second transition state in the aqueous oxidation of the Si-Si bond of SiH3-SiH3 (a cluster model of silicon) by H2O2, 2 further explicit waters, etchant at 1 mol/L, multistep oxidation; at this point: Si-O forms, Si-Si breaks and O-O breaks by ωB97M-V/SMD//B3LYP-D4 => Wiberg index of the scissile Si–Si bond to the leaving group 0.84, IAO partial charge of the central Si 0.33 e, charge of the departing Si atom in the intrinsic atomic orbital basis 0.60 e, forming-bond Si–O Wiberg index 0.12
third transition state in the aqueous cleavage of the Si-Si bond of SiH2(OH)-SiH3 (a cluster model of silicon) by HF2⁻ with NH4⁺, 3 further explicit waters, etchant at 1 mol/L, its parts already together, associative path; at this point: Si-Si breaks by ωB97M-V/SMD//B3LYP-D4 => Wiberg index of the scissile Si–Si bond to the leaving group 0.33, IAO partial charge of the central Si 1.33 e, charge of the departing Si atom in the intrinsic atomic orbital basis -0.18 e
first intermediate formed when OH⁻ cleaves the Si-Si bond of SiH(SiH3)2-SiH3 (a cluster model of silicon) in aqueous solution, 4 further explicit waters, etchant at 1 mol/L, associative path; at this point: adduct by ωB97M-V/SMD//B3LYP-D4 => Wiberg index of the scissile Si–Si bond to the leaving group 0.96, IAO partial charge of the central Si 0.26 e, charge of the departing Si atom in the intrinsic atomic orbital basis 0.36 e, WBI of the newly formed Si–O bond 0.35
second transition state in the aqueous oxidation of the Si-Si bond of SiF3-SiH3 (a cluster model of silicon) by H2O2 with HF, 3 further explicit waters, etchant at 1 mol/L, its parts already together, multistep oxidation; at this point: 2 Si-O bonds form, Si-Si breaks, O-O breaks and H transfer by ωB97M-V/SMD//B3LYP-D4 => Wiberg index of the scissile Si–Si bond to the leaving group 0.67, IAO partial charge of the central Si 1.75 e, charge of the departing Si atom in the intrinsic atomic orbital basis 0.30 e
the intermediate in the aqueous oxidation of the Si-Si bond of Si(OH)-Si at a corner of a ten-atom cage cut from silicon and capped with H, as on a (111) face (a cluster model of silicon) by H2O2 with F⁻, 3 further explicit waters, etchant at 1 mol/L, its parts already together, multistep oxidation; at this point: adduct by ωB97M-V/SMD//B3LYP-D4 => Wiberg index of the scissile Si–Si bond to the leaving group 0.87, IAO partial charge of the central Si 0.78 e, charge of the departing Si atom in the intrinsic atomic orbital basis 0.14 e
second transition state in the aqueous oxidation of the Si-Si bond of Si(OH)3-Si(OH)3 (a cluster model of silicon) by HO2⁻, 3 further explicit waters, etchant at 1 mol/L, multistep oxidation; at this point: Si-O forms, Si-Si breaks, O-O breaks and 2 H transfers by ωB97M-V/SMD//B3LYP-D4 => Wiberg index of the scissile Si–Si bond to the leaving group 0.62, IAO partial charge of the central Si 1.44 e, charge of the departing Si atom in the intrinsic atomic orbital basis 1.51 e, forming-bond Si–O Wiberg index 0.21
TS2 of H2O2-mediated oxidation of the Si-Si bond in the SiH(SiH3)2-SiH3 cluster (silicon model) in aqueous solution, 1 further explicit water, etchant at 1 mol/L, multistep oxidation; at this point: Si-O forms, Si-Si breaks and O-O breaks by ωB97M-V/SMD//B3LYP-D4 => Wiberg index of the scissile Si–Si bond to the leaving group 0.86, IAO partial charge of the central Si -0.01 e, charge of the departing Si atom in the intrinsic atomic orbital basis 0.56 e, forming-bond Si–O Wiberg index 0.08
first transition state in the aqueous cleavage of the Si-Si bond of SiH3-SiH3 (a cluster model of silicon) by HF, 4 further explicit waters, etchant at 1 mol/L, associative path; at this point: Si-F forms and 2 H transfers by ωB97M-V/SMD//B3LYP-D4 => Wiberg index of the scissile Si–Si bond to the leaving group 1, IAO partial charge of the central Si 0.48 e, charge of the departing Si atom in the intrinsic atomic orbital basis 0.37 e, forming-bond Si–F Wiberg index 0.14